First-principles data

With DFT-r2SCAN, we obtain for Co in Pt at 850 K a free energy of segregation to grain boundaries of 0.146 eV, a segregation energy at the deepest site of -0.084 eV and a volume added per dissolved atom of -2.874 Å³.